First-principles data

Zr$_3$SnN (space group Cmcm, No. 63), C at the N position, on 1 of 6 sublattice sites / DFT (r2SCAN) / N(E) within ~0.4 eV of E$_F$: 0.473 states/eV per atom
Pt$_3$TeS$_3$Se$_2$ (space group P3m1, No. 156), Sb at the S position (site 1 of 3), on 1 of 12 sublattice sites / rVV10 / N(E) within ~0.4 eV of E$_F$: 0.306 states/eV per atom